Simulation summary

K2NiCr2Se6 (C2/m) | r²SCAN | net spin moment: 0.00 μB per atom
MnFe₂ (I4₁/amd) | r²SCAN | net spin moment: 0.00 μB per atom
In2Cr2TiS6 (C2/m) | r²SCAN | net spin moment: 0.00 μB per atom
Mn₂PdN (Pmmn) | r²SCAN | net spin moment: 0.00 μB per atom
FeCoAlSi (Pmmm) | r²SCAN | net spin moment: 0.04 μB per atom
C₁₇H₁₃CuN₃O₆ (C2) | r²SCAN+rVV10 | net spin moment: 0.03 μB per atom
HgCdF₅ (C2/c) | r²SCAN | net spin moment: 0.00 μB per atom
Co₄GeAs₃ (Pm) | r²SCAN | net spin moment: 0.06 μB per atom
Ni₃Cu₂Zn₂ (C2/m) | r²SCAN | net spin moment: 0.11 μB per atom
K2PuO2Cl4 (C2/m) | r²SCAN+U | net spin moment: 0.22 μB per atom
Li₂CoCrS₄ (C2/m) | r²SCAN | net spin moment: 0.00 μB per atom
Ta₂Co₅AlB₂ (P4/mbm) | r²SCAN | net spin moment: 0.40 μB per atom